Calculated properties

| Formula | Space group | Functional | Result |
|---|---|---|---|
| Ti₄SiC₂S | P-6m2 | rSCAN | E_form -1.17 eV atom⁻¹ |
| intermetallic PtAg₂Au | P4/mmm | PET-OMAD-S (machine-learned potential) | highest zone-center phonon frequency of the computed cell 189.3 cm^-1 |